Computed values

formula, space group, case, theory, remark, result
YRh2, No. 227, structure optimized with r2SCAN, LAK, -, product ρλ of resistivity and mean free path (constant mean free path) 16.1 ×10⁻¹⁶ Ω m²
D024 TiPt3, No. 194, structure optimized with r2SCAN, LAK, -, "product ρλ of resistivity and mean free path (constant mean free path, along a) 88.4 ×10⁻¹⁶ Ω m²; product ρλ of resistivity and mean free path (constant mean free path, along c) 45.4 ×10⁻¹⁶ Ω m²; product ρλ of resistivity and mean free path (constant mean free path, from the conductivity's mean over directions) 67.2 ×10⁻¹⁶ Ω m²"
LaPtAl, No. 62, "crystal structure from r2SCAN, cell edges b, a, c in order of increasing length", LAK, -, "product ρλ of resistivity and mean free path (constant mean free path, along a) 27.3 ×10⁻¹⁶ Ω m²; product ρλ of resistivity and mean free path (constant mean free path, along b) 28.6 ×10⁻¹⁶ Ω m²; product ρλ of resistivity and mean free path (constant mean free path, along c) 41.1 ×10⁻¹⁶ Ω m²; product ρλ of resistivity and mean free path (constant mean free path, from the conductivity's mean over directions) 31.3 ×10⁻¹⁶ Ω m²"
La5Cu4P4O4Cl2, No. 139, structure optimized with r2SCAN, DFT (PBEsol), -, "product ρλ of resistivity and mean free path (constant mean free path, along a) 33.6 ×10⁻¹⁶ Ω m²; product ρλ of resistivity and mean free path (constant mean free path, along c) 24800 ×10⁻¹⁶ Ω m²; product ρλ of resistivity and mean free path (constant mean free path, from the conductivity's mean over directions) 50.4 ×10⁻¹⁶ Ω m²"
ZrMoGe, No. 62, "crystal structure from r2SCAN, cell edges b, a, c in order of increasing length", DFT (r2SCAN), -, "product ρλ of resistivity and mean free path (constant mean free path, along a) 18.5 ×10⁻¹⁶ Ω m²; product ρλ of resistivity and mean free path (constant mean free path, along b) 30.2 ×10⁻¹⁶ Ω m²; product ρλ of resistivity and mean free path (constant mean free path, along c) 21.5 ×10⁻¹⁶ Ω m²; product ρλ of resistivity and mean free path (constant mean free path, from the conductivity's mean over directions) 22.4 ×10⁻¹⁶ Ω m²"
LaRu4P12, Im-3, r2SCAN structure, DFT (PBEsol), -, product ρλ of resistivity and mean free path (constant mean free path) 49.2 ×10⁻¹⁶ Ω m²
LiPd2Tl, I4/mmm, r2SCAN structure, DFT (PBEsol), -, "product ρλ of resistivity and mean free path (constant mean free path, along a) 17.6 ×10⁻¹⁶ Ω m²; product ρλ of resistivity and mean free path (constant mean free path, along c) 7.71 ×10⁻¹⁶ Ω m²; product ρλ of resistivity and mean free path (constant mean free path, from the conductivity's mean over directions) 12.3 ×10⁻¹⁶ Ω m²"
CaNi2Ge2, No. 139, structure optimized with r2SCAN, DFT (PBEsol), -, "product ρλ of resistivity and mean free path (constant mean free path, along a) 9.05 ×10⁻¹⁶ Ω m²; product ρλ of resistivity and mean free path (constant mean free path, along c) 11.3 ×10⁻¹⁶ Ω m²; product ρλ of resistivity and mean free path (constant mean free path, from the conductivity's mean over directions) 9.70 ×10⁻¹⁶ Ω m²"
Y3Tl5, No. 63, "crystal structure from r2SCAN, cell edges b, a, c in order of increasing length", DFT (PBEsol), -, "product ρλ of resistivity and mean free path (constant mean free path, along a) 22.1 ×10⁻¹⁶ Ω m²; product ρλ of resistivity and mean free path (constant mean free path, along b) 25.4 ×10⁻¹⁶ Ω m²; product ρλ of resistivity and mean free path (constant mean free path, along c) 23.3 ×10⁻¹⁶ Ω m²; product ρλ of resistivity and mean free path (constant mean free path, from the conductivity's mean over directions) 23.5 ×10⁻¹⁶ Ω m²"
Mg3Pt, P63/mmc, r2SCAN structure, DFT (r2SCAN), -, "product ρλ of resistivity and mean free path (constant mean free path, along a) 11.3 ×10⁻¹⁶ Ω m²; product ρλ of resistivity and mean free path (constant mean free path, along c) 10.6 ×10⁻¹⁶ Ω m²; product ρλ of resistivity and mean free path (constant mean free path, from the conductivity's mean over directions) 11.1 ×10⁻¹⁶ Ω m²"
CrB-type niobium monoboride, No. 63, "after r2SCAN structural relaxation, unit cell with c < a < b", r2SCAN with spin–orbit coupling, -, "product ρλ of resistivity and mean free path (constant mean free path, along a) 19.3 ×10⁻¹⁶ Ω m²; product ρλ of resistivity and mean free path (constant mean free path, along b) 13.2 ×10⁻¹⁶ Ω m²; product ρλ of resistivity and mean free path (constant mean free path, along c) 12.8 ×10⁻¹⁶ Ω m²; product ρλ of resistivity and mean free path (constant mean free path, from the conductivity's mean over directions) 14.6 ×10⁻¹⁶ Ω m²"
La2Ni2Zn, No. 71, "r²SCAN geometry, a < b < c setting", DFT (PBEsol), -, "product ρλ of resistivity and mean free path (constant mean free path, along a) 12.7 ×10⁻¹⁶ Ω m²; product ρλ of resistivity and mean free path (constant mean free path, along b) 13.7 ×10⁻¹⁶ Ω m²; product ρλ of resistivity and mean free path (constant mean free path, along c) 21.8 ×10⁻¹⁶ Ω m²; product ρλ of resistivity and mean free path (constant mean free path, from the conductivity's mean over directions) 15.2 ×10⁻¹⁶ Ω m²"
D019 MoIr3, -, structure optimized with r2SCAN, hybrid DFT (HSE06), -, "product ρλ of resistivity and mean free path (constant mean free path, along a) 10.0 ×10⁻¹⁶ Ω m²; product ρλ of resistivity and mean free path (constant mean free path, along c) 8.76 ×10⁻¹⁶ Ω m²; product ρλ of resistivity and mean free path (constant mean free path, from the conductivity's mean over directions) 9.57 ×10⁻¹⁶ Ω m²"
Nb2CP MAX phase, -, structure optimized with r2SCAN, r2SCAN with spin–orbit coupling, -, "product ρλ of resistivity and mean free path (constant mean free path, along a) 13.0 ×10⁻¹⁶ Ω m²; product ρλ of resistivity and mean free path (constant mean free path, along c) 11.7 ×10⁻¹⁶ Ω m²; product ρλ of resistivity and mean free path (constant mean free path, from the conductivity's mean over directions) 12.5 ×10⁻¹⁶ Ω m²"
HP-LaPtSn, -, structure optimized with r2SCAN, hybrid DFT (HSE06), -, "product ρλ of resistivity and mean free path (constant mean free path, along a) 75.5 ×10⁻¹⁶ Ω m²; product ρλ of resistivity and mean free path (constant mean free path, along c) 26.0 ×10⁻¹⁶ Ω m²; product ρλ of resistivity and mean free path (constant mean free path, from the conductivity's mean over directions) 46.2 ×10⁻¹⁶ Ω m²"
ordered Mg0.5Cd0.5Ag, No. 225, structure optimized with r2SCAN, DFT (r2SCAN), -, product ρλ of resistivity and mean free path (constant mean free path) 9.37 ×10⁻¹⁶ Ω m²
C15 TaCr2, -, structure optimized with r2SCAN, hybrid DFT (HSE06), -, product ρλ of resistivity and mean free path (constant mean free path) 10.7 ×10⁻¹⁶ Ω m²
LuAgSn, No. 189, structure optimized with r2SCAN, DFT (PBEsol), -, "product ρλ of resistivity and mean free path (constant mean free path, along a) 92.6 ×10⁻¹⁶ Ω m²; product ρλ of resistivity and mean free path (constant mean free path, along c) 40.2 ×10⁻¹⁶ Ω m²; product ρλ of resistivity and mean free path (constant mean free path, from the conductivity's mean over directions) 64.6 ×10⁻¹⁶ Ω m²"
SrCu4As2, R-3m, r2SCAN structure, LAK, -, "product ρλ of resistivity and mean free path (constant mean free path, along a) 31.5 ×10⁻¹⁶ Ω m²; product ρλ of resistivity and mean free path (constant mean free path, along c) 40.8 ×10⁻¹⁶ Ω m²; product ρλ of resistivity and mean free path (constant mean free path, from the conductivity's mean over directions) 34.1 ×10⁻¹⁶ Ω m²"
LaRu4Sb12, No. 204, structure optimized with r2SCAN, LAK, -, product ρλ of resistivity and mean free path (constant mean free path) 38.0 ×10⁻¹⁶ Ω m²
La3AlC, Pm-3m, r2SCAN structure, LAK, -, product ρλ of resistivity and mean free path (constant mean free path) 44.9 ×10⁻¹⁶ Ω m²
InTaS2, No. 194, structure optimized with r2SCAN, hybrid DFT (HSE06), "without dispersion, so weakly bound layers or chains may lie too far apart", "product ρλ of resistivity and mean free path (constant mean free path, along a) 18.3 ×10⁻¹⁶ Ω m²; product ρλ of resistivity and mean free path (constant mean free path, along c) 37.3 ×10⁻¹⁶ Ω m²; product ρλ of resistivity and mean free path (constant mean free path, from the conductivity's mean over directions) 22.0 ×10⁻¹⁶ Ω m²"
Re7B3, No. 186, structure optimized with r2SCAN, r2SCAN with spin–orbit coupling, -, "product ρλ of resistivity and mean free path (constant mean free path, along a) 17.5 ×10⁻¹⁶ Ω m²; product ρλ of resistivity and mean free path (constant mean free path, along c) 15.7 ×10⁻¹⁶ Ω m²; product ρλ of resistivity and mean free path (constant mean free path, from the conductivity's mean over directions) 16.9 ×10⁻¹⁶ Ω m²"
LaNi2Al3, No. 63, "crystal structure from r²SCAN, lattice constants ordered c < b < a", DFT (PBEsol), -, "product ρλ of resistivity and mean free path (constant mean free path, along a) 14.8 ×10⁻¹⁶ Ω m²; product ρλ of resistivity and mean free path (constant mean free path, along b) 20.6 ×10⁻¹⁶ Ω m²; product ρλ of resistivity and mean free path (constant mean free path, along c) 21.7 ×10⁻¹⁶ Ω m²; product ρλ of resistivity and mean free path (constant mean free path, from the conductivity's mean over directions) 18.5 ×10⁻¹⁶ Ω m²"
LuNiPb, No. 189, structure optimized with r2SCAN, DFT (r2SCAN), -, "product ρλ of resistivity and mean free path (constant mean free path, along a) 54.3 ×10⁻¹⁶ Ω m²; product ρλ of resistivity and mean free path (constant mean free path, along c) 10.6 ×10⁻¹⁶ Ω m²; product ρλ of resistivity and mean free path (constant mean free path, from the conductivity's mean over directions) 22.9 ×10⁻¹⁶ Ω m²"
CaIrSn2, No. 63, "structure optimized with r2SCAN, axes chosen so that b > c > a", hybrid DFT (HSE06), -, "product ρλ of resistivity and mean free path (constant mean free path, along a) 15.4 ×10⁻¹⁶ Ω m²; product ρλ of resistivity and mean free path (constant mean free path, along b) 28.8 ×10⁻¹⁶ Ω m²; product ρλ of resistivity and mean free path (constant mean free path, along c) 20.0 ×10⁻¹⁶ Ω m²; product ρλ of resistivity and mean free path (constant mean free path, from the conductivity's mean over directions) 20.0 ×10⁻¹⁶ Ω m²"
Rh2Sb, Pnma, "r2SCAN structure, axes b < a < c", DFT (r2SCAN), -, "product ρλ of resistivity and mean free path (constant mean free path, along a) 27.8 ×10⁻¹⁶ Ω m²; product ρλ of resistivity and mean free path (constant mean free path, along b) 21.3 ×10⁻¹⁶ Ω m²; product ρλ of resistivity and mean free path (constant mean free path, along c) 17.9 ×10⁻¹⁶ Ω m²; product ρλ of resistivity and mean free path (constant mean free path, from the conductivity's mean over directions) 21.6 ×10⁻¹⁶ Ω m²"
half-Heusler MgPtSb, -, -, LAK, not checked against measurements, product ρλ of resistivity and mean free path (constant mean free path) 11.5 ×10⁻¹⁶ Ω m²
B2 CaTl, -, structure optimized with r2SCAN, r2SCAN with spin–orbit coupling, -, product ρλ of resistivity and mean free path (constant mean free path) 13.1 ×10⁻¹⁶ Ω m²
Lu3Ru, No. 62, "after r2SCAN structural relaxation, unit cell with c < a < b", r2SCAN with spin–orbit coupling, -, "product ρλ of resistivity and mean free path (constant mean free path, along a) 56.7 ×10⁻¹⁶ Ω m²; product ρλ of resistivity and mean free path (constant mean free path, along b) 31.7 ×10⁻¹⁶ Ω m²; product ρλ of resistivity and mean free path (constant mean free path, along c) 43.9 ×10⁻¹⁶ Ω m²; product ρλ of resistivity and mean free path (constant mean free path, from the conductivity's mean over directions) 41.7 ×10⁻¹⁶ Ω m²"
CoSb2, Pnnm, "r2SCAN structure, axes c < a < b", DFT (r2SCAN), -, "product ρλ of resistivity and mean free path (constant mean free path, along a) 49.4 ×10⁻¹⁶ Ω m²; product ρλ of resistivity and mean free path (constant mean free path, along b) 54.4 ×10⁻¹⁶ Ω m²; product ρλ of resistivity and mean free path (constant mean free path, along c) 13.4 ×10⁻¹⁶ Ω m²; product ρλ of resistivity and mean free path (constant mean free path, from the conductivity's mean over directions) 26.4 ×10⁻¹⁶ Ω m²"
LaNi4Si, No. 65, "after r2SCAN structural relaxation, unit cell with c < a < b", DFT (r2SCAN), -, "product ρλ of resistivity and mean free path (constant mean free path, along a) 17.1 ×10⁻¹⁶ Ω m²; product ρλ of resistivity and mean free path (constant mean free path, along b) 9.98 ×10⁻¹⁶ Ω m²; product ρλ of resistivity and mean free path (constant mean free path, along c) 11.9 ×10⁻¹⁶ Ω m²; product ρλ of resistivity and mean free path (constant mean free path, from the conductivity's mean over directions) 12.4 ×10⁻¹⁶ Ω m²"